DFT results

formula & space group & theory & formation energy from the elements [eV/atom] \\
\hline
monoclinic MoNbSe$_5$ & P2$_1$/m, No. 11 & r2SCAN+rVV10 & -0.72 \\
Ba2ScGeS5 & Cmc21 & r2SCAN+rVV10 & -1.84 \\
rhombohedral Al$_3$CuCs$_2$F$_{12}$ & R$\bar{3}$m, No. 166 & r²SCAN & -3.42 \\
Ga2SnF8 & P-3m1 & r²SCAN & -2.64 \\